{"formula": "bare Mo(110) surface", "case": "band of the C-H stretch of CH2 bonded to two Mo and O (the lower in wavenumber of 2 such; one mode per cell) at the reacting site after the step OMe* → H2C=O* + H* (earlier: OMe is adsorbed alone), lateral cell size 1.1 nm²", "xc": "PBEsol", "remark": "the product may have lower forms", "mean length of the stretching bonds [Å]": 1.168}
{"formula": "beta-gallium sesquioxide", "sg": "C2/m, monoclinic", "case": "point defect Pd_Ga, octahedral Ga site, +1 charge state, phonon-carrier scattering neglected, defect concentration 1×10²⁰ cm⁻³, lattice parameters b < c < a", "xc": "r2SCAN + T-matrix and Boltzmann transport", "remark": "this method missed its lab check on dopants that give free carriers; the defect's scattering is probably a little low", "lattice thermal conductivity at 300 K (along a) [W/(m K)]": 13.7, "lattice thermal conductivity at 300 K (along b) [W/(m K)]": 21.9, "lattice thermal conductivity at 300 K (perpendicular to a and b) [W/(m K)]": 17.6}
{"formula": "ordered Ga0.875Al0.125As", "sg": "F-43m, cubic", "case": "point defect P_Ga, ordered-alloy cell, site 4a, As coordination number 4, mean interatomic distance to these As atoms 2.46 Å", "xc": "DD-RSH-CAM", "highest stable charge [e]": 2, "lowest stable charge [e]": 0.00}
{"formula": "clean GaN(10-10) surface", "case": "ordered monolayer of the phosphonic acid C11H23O3P (R-PO(OH)2 → RPO3H* + H*, R = undec-10-enyl, H* on a surface anion), coverage 2.43 molecules nm⁻², 2 per surface cell", "xc": "r2SCAN+rVV10 on rev-vdW-DF2 geometries", "remark": "not checked against measurements; protons moved, so the layer isn't quite the equation's product", "reaction energy per molecule (from the uncoated surface and the gas, negative if favourable) [eV]": -6.26}
{"formula": "rhombohedral LaAlO3", "sg": "R-3c", "case": "Mg on Al's site next to interstitial H, in its lowest form at each charge", "xc": "HSE06", "remark": "rough, as the host's stress is far from linear; not checked against measurements", "change in formation energy at a hydrostatic volume change of -1.5% (charge 0) [meV]": 190, "change in formation energy at a hydrostatic volume change of +1.5% (charge 0) [meV]": -189, "change in formation energy at +2% biaxial strain in the (001) plane (charge 0) [meV]": -487, "change in formation energy at -1% strain under uniaxial stress along [100] in the most favourable orientation (charge 0) [meV]": 13, "change in formation energy at +1% strain under uniaxial stress along [100] in the most favourable orientation (charge 0) [meV]": -64}
{"formula": "pristine Al(111)", "case": "O atom (bonded to C; one of 2 alike) of intact adsorbed CoCp(CO)2, adsorbed at a surface density of 0.91 × 10¹⁴ per cm²", "xc": "r2SCAN+rVV10", "remark": "partly dissociated, with a bond stretched by over 18%", "bond length O-C [Å]": 1.16, "height above the adsorbate-free surface's top heavy atom [Å]": 3.1}
{"formula": "monoclinic hafnium(IV) oxide", "case": "Y_Hf–Cu_i, charge -1, spin 1/2, about C1 symmetry, nucleus: Cu with 3 O at 1.94 to 2.19 Å and 4 Hf at 2.57 to 2.75 Å, part of the defect and with the most spin", "xc": "HSE06", "remark": "transition-metal guests' couplings missed their lab check; this charge is never the stable one", "isotropic ⁶³Cu hyperfine coupling a [MHz]": 2027, "axial ⁶³Cu hyperfine coupling b (A∥ = a + 2b) [MHz]": 40.5}
{"formula": "zincblende zinc monosulfide", "sg": "F-43m, cubic", "case": "point defect Sn_Zn, charge +2, atom: S with 1 Sn at 2.42 Å and 3 Zn at 2.44 Å, 2.4 Å from the defect", "xc": "r²SCAN", "Bader charge of S (ground state) [e]": -0.87, "change in the Bader charge of S (from the perfect crystal) [e]": 0.07}
{"formula": "non-crystalline Ga-Zn oxide of metal composition Ga:Zn = 1:2", "case": "Ga atom (bonded to 5 O; 3.96 Å from the defect) at an O vacancy (charge +2; the missing O was bonded to 4 Zn; nearest metals Zn at 2.2 Å, Zn at 2.6 Å, Zn at 2.8 Å, Ga at 3.1 Å and Zn at 3.3 Å)", "xc": "LAK on r2SCAN geometries", "remark": "such values missed their lab check; a learned potential made the glass; includes a lasting rearrangement of the glass", "quadrupole coupling C_Q of ⁷¹Ga [MHz]": -12.1}
{"formula": "initially bare AlN(10-10), after adsorbing 8.6 Cl per nm²", "case": "0.93 nm² cell", "xc": "r2SCAN+rVV10", "remark": "a rebuilt layer, which a real surface needn't reach", "highest occupied level of the slab's upper half (relative to vacuum) [eV]": -7.65, "lowest unoccupied level of the slab's upper half (relative to vacuum) [eV]": -3.38}
{"formula": "the reaction HCOOH* → CHOH* + O* on Ir(111) precovered with 1.9 (Cp) per nm²", "case": "1.61 nm² cell", "xc": "harmonic transition-state theory on RPBE//rev-vdW-DF2", "remark": "the layer has a lower arrangement that the search missed; any barrier to entering the layer is left out", "log10 of the reaction probability per collision from the gas (300 °C, if the layer doesn't block it)": -16.0}
{"formula": "reaction Mo(cyclo[CCHCHCHCHCH])(C6H6)* → Mo(C6H6)* + cyclo[CCHCHCHCHCH]* on Mo/Si-terminated tetragonal MoSi2(110)", "xc": "optB88-vdW//rev-vdW-DF2", "remark": "this method puts whole depositions too far uphill", "reaction energy (each species adsorbed separately) [eV]": 0.16}
{"formula": "aqueous Si-Si cleavage reaction between HF and the SiH2(SiH3)-SiH3 cluster model of silicon", "case": "4 more waters included explicitly, 1 mol dm⁻³ etchant, proceeds directly with no adduct", "xc": "B3LYP-D4/C-PCM", "remark": "this method missed its lab check", "Gibbs energy rise at 25 °C (between the two points that set ωB97M-V's barrier) [kJ/mol]": 127.4}
{"formula": "wurtzite AlN with 16.7% Ca and 16.7% Sn on the cation sublattice", "case": "zero pressure, single Al32Ca8Sn8N48 SQS realization, uniform (no nucleation or domain walls) switching through the layered hexagonal structure", "xc": "r2SCAN+rVV10", "volume per cation site (at the transition state) [Å³]": 23.05, "c/a ratio (at the transition state)": 1.283, "calculated band gap (at the transition state) [eV]": 1.29}
{"formula": "amorphous InGaZnO4 with a surface OH density of 6.9 nm⁻²", "case": "C atom (in C6H17HfN2O; bonded to 3 H and N; C-N 1.47 Å) of the adsorbed product of the step O-Hf(NEtMe)3* + H2O → O-Hf(NEtMe)2(OH)* + HNEtMe (earlier: Hf(NEtMe)4 binds at O-H and loses NEtMe as HNEtMe), adsorbed at a surface density of 0.86 × 10¹⁴ per cm²", "xc": "r2SCAN ΔSCF on r2SCAN+rVV10 geometries", "remark": "its lab check passed, but had no case like this; one small patch, and a learned potential made the glass; the surface is metastable, as it has a lower form; the product may have lower forms", "core-level C 1s binding energy (from the vacuum level of the adsorbate-free surface, calibrated to one measured line) [eV]": 289.99}
{"formula": "aqueous HF-assisted peracetic acid oxidation of the Si-H bond of Si(GeH3)3-H, a cluster model for SiGe", "case": "3 additional explicit water molecules, 1 M preassociated etchant, single-step oxidation", "xc": "B3LYP-D4/C-PCM", "remark": "this method missed its lab check", "Gibbs energy rise at 25 °C (between the two points that set ωB97M-V's barrier) [kJ/mol]": 119.1}
{"formula": "gaseous NiFCl", "case": "name: chlorofluoronickel", "xc": "binary-encounter-Bethe (BEB) theory on Hartree-Fock orbitals with an ωB97M-V threshold", "remark": "not checked against measurements", "total electron-impact ionization cross section at 12 eV [Å²]": 0.00395, "total electron-impact ionization cross section at 15 eV [Å²]": 0.484}
{"formula": "step HCHO* → CH2* + O* on p-cymene-precovered Ru(0001) (0.6 p-cymene/nm²)", "case": "1.59 nm² cell, cymene: p-cymene", "xc": "rev-vdW-DF2", "remark": "this method missed its lab check on clean surfaces' barriers; the clean surface's cell may differ in width", "energy of the transition state less that on the clean surface, both relative to the gas [eV]": 0.04}
{"formula": "MgZn7Se8", "sg": "F-43m", "case": "Nb on Zn's site, an ordered alloy, on the 4b site with 4 Se neighbours at a mean 2.47 Å", "xc": "DD-RSH-CAM", "remark": "less sure for a partly filled d or f shell", "transition level above valence band (+2/+1) [eV]": 0.65, "transition level below conduction band (+2/+1) [eV]": 2.55, "transition level above valence band (+1/0) [eV]": 2.53, "transition level below conduction band (+1/0) [eV]": 0.67}
{"formula": "non-crystalline In-Zn oxide of metal composition In:Zn = 1:1", "case": "O atom (bonded to 1 In and 3 Zn; 3.17 Å from the defect) at an O vacancy (charge +2; the missing O was bonded to 1 In and 2 Zn; nearest metals Zn at 2.0 Å, Zn at 2.1 Å, In at 2.2 Å, Zn at 3.4 Å and Zn at 3.6 Å)", "xc": "LAK on r2SCAN geometries", "remark": "such values missed their lab check; a learned potential made the glass", "quadrupole coupling C_Q of ¹⁷O [MHz]": -1.23}
{"formula": "SiF4(ads) → SiF3(ads) + F(ads) on Si-terminated Mo5Si3(110)", "xc": "rev-vdW-DF2", "Si-F distance in the transition state (breaking bond) [Å]": 1.73, "magnitude of the transition state's imaginary frequency (rigid slab) [cm-1]": 70, "net Bader charge on the adsorbate in the transition state [e]": -0.37, "zero-point correction to the forward barrier [eV]": -0.03}
{"formula": "COOH* → CO2* + H* on Si-terminated ZrSi2(021) (c < a < b)", "xc": "harmonic transition-state theory on r2SCAN+rVV10//rev-vdW-DF2", "remark": "the same calculation in rev-vdW-DF2 missed its lab check on barriers", "log10 of the forward rate constant in s⁻¹ (200 °C)": 5.9, "log10 of the forward rate constant in s⁻¹ (300 °C)": 7.0, "log10 of the forward rate constant in s⁻¹ (400 °C)": 7.8, "log10 of the backward rate constant in s⁻¹ (300 °C, per site at unit coverages)": 4.8}
{"formula": "RuCp2 adsorbed on Si(100)-(2×1), with one Br on each dimer atom", "case": "molecular adsorbate, areal density 0.85 nm⁻²", "xc": "rev-vdW-DF2//r2SCAN+rVV10", "remark": "not checked against measurements", "adsorption energy (negative if bound) [eV]": -0.52}
{"formula": "α-aluminum(III) oxide", "sg": "R-3c, rhombohedral", "case": "Ga_Al–V_Al, charge -2, spin 1/2, about C1 symmetry, nucleus: Al with 6 O at 1.86 to 1.94 Å, 1.89 Å from the atom with the most spin", "xc": "DD-PBE0 on HSE06 geometries", "remark": "the isotropic part lacks core polarization", "isotropic ²⁷Al hyperfine coupling a [MHz]": -20.3, "axial ²⁷Al hyperfine coupling b (A∥ = a + 2b) [MHz]": 1.13}